Calculated properties

According to r2SCAN+U, Co2Fe6VO20P3 in P1 has a volume per atom of 11.3 Å³/atom.

According to r2SCAN+rVV10, Ga3Cd2P3Se2 in C2 has a calculated density of 4.93 g/cc, an E_compound − E_competing phases of 80 meV/atom and an energy of cohesion of 3.30 eV per atom.

According to DFT-PBEsol, Nb5Fe3 in Im-3m has a largest site-resolved magnetic moment of 0.82 μ_B, a saturation magnetic polarisation J_s of 0.16 T, an absolute value of the spin polarization at E_F of 43 % and a magnetic energy difference ΔE = E_other − E_FM (lowest-energy other order) of 5 meV per magnetic atom.

According to DFT (r2SCAN), Mo7Si3 in P2/m has a net spin moment of 0.00 μB per atom.

According to r2SCAN+rVV10, Al2O5C in P2_1/c has a formation energy of -2.59 eV per atom.

At the r2SCAN+rVV10 level, La2FeTe4 in C2 shows a net spin moment of 0.00 μB per atom.

At the r2SCAN+U+rVV10 level, MoSeF7 in P21 shows a formation energy of -2.22 eV per atom.

According to r2SCAN+rVV10, Bi2PdMn2 in F-43m has a calculated density of 9.27 g/cc, an E_compound − E_competing phases of 108 meV/atom, an energy of cohesion of 3.42 eV per atom and a total density of states (TDOS) at E_F of 0.32 per eV per atom.

According to DFT (r2SCAN), Nb5Sr4O15 in C2/m has a net spin moment of 0.00 μB per atom.

According to r2SCAN+rVV10, SnIn2O4 in P2_1/c has a computed direct band gap of 1.72 eV.

According to Boltzmann equation in r2SCAN, with V's mass set to 100, FeMn2V3 in P-3m1 (temperature: 300, mass of: V, mass: 100.0) (remark: without scattering by electrons or spins; metallic, and in good metals electrons carry most of the heat; the lattice part leaves out scattering by electrons, so may be too high) has a κ_L along b at 300 K (r2SCAN, phonon BTE, modified mass for one element) of 57.01 W m-1 K-1 and a phonon thermal conductivity in the c direction at 300 K from the BTE with r2SCAN force constants and one element assigned a different mass of 57.82 W m-1 K-1.

According to DFT (r2SCAN), a (105)-oriented NiCrGdSmSi4 surface in Pmmn has a work function of 4.00 eV.

According to r2SCAN+U+rVV10, high-temperature clinoenstatite (magnesium metasilicate) (spin polarisation off) has a K_0 of 125 GPa. In experiments on MgSiO3 (clinoenstatite HP-C2/c), the bulk modulus is 104 GPa (high-pressure phase).

At the DFT (r2SCAN) level, Cu2MoO5 in P-1 shows a formation energy of -1.39 eV per atom.

According to DFT (r2SCAN), Mn2Sc3Si3 in Cmcm has a net spin moment of 0.00 μB per atom.

According to r2SCAN+DMFT at 600 K with a fixed double counting, GdFe3Be2 in P6/mmm (double counting: fixed, bands: r2scan, kelvin: 600) has a DMFT magnetic-ion character of the band-edge states (lesser of the two edge values, 0 if there is no gap or a broad band defines it) of 0.00 %.